[r²SCAN+rVV10] polar orthorhombic (Pca21) HfO2 with Mg on 3.12% of the cation sites and W on 3.12% of the cation sites, stress-free, one quasi-random Hf30MgWO64 cell, uniform polarization reversal with the polar and spacer layers swapping roles (remark: not checked against measurements): polarisation switching barrier = 70.7 meV per formula unit, energy difference between the reversed and initial states at fixed dopant positions = -1.1 meV per formula unit, half the switched polarization along c = 53.4 μC cm⁻²
[DFT (r2SCAN)] a-GaZnO (Ga:Zn = 1:1), O atom (bonded to 2 Ga and 2 Zn at 1.83 to 2.33 Å), undefected host, quenched structure no. 6 (remark: such values missed their lab check; a learned potential made the glass; the sign means little, as η is near 1): NQCC C_Q for ¹⁷O = 2.95 MHz, η (EFG) = 1